Simulation summary

Compound & Space group & System & Theory & Remark & Work function [eV] \\
\hline
Mg4PdAu2 & R-3m & (0001) surface, 14.6 Å film & r2SCAN+SOC & doubtful & 3.45 \\
In3SnBi & C2/m & (110) surface, 8.3 Å film & r²SCAN & - & 3.98 \\
tetragonal VNi(101) surface & P4/nmm & film 10.3 angstroms in thickness & HSE & - & 4.55 \\
Np2Rh2In & P4/mbm & (100) surface, 3.7 Å film & GGA-PBEsol & - & 3.14 \\